Simulation summary

ordered AlP₀.₄Sb₀.₆ (space group R3m, rhombohedral)
functional: PET-OMat-S+D3(BJ) (machine-learned potential)
mean atomic volume: 25 Å^3/atom